compound  system  method  remark  core-level C 1s binding energy (from the vacuum level of the adsorbate-free surface, calibrated to one measured line) [eV]
OH-terminated amorphous SiO2 (4.1 OH nm⁻²)  C atom (bonded to 3 H and Al; C-Al 1.96 Å; one of 2 alike) of intact adsorbed AlMe3, at a coverage of 0.69/nm²  r2SCAN ΔSCF on r2SCAN+rVV10 geometries  its lab check passed, but had no case like this; one small patch, and a learned potential made the glass; the surface is metastable, as it has a lower form; at best metastable, as a reacted form is lower  288.09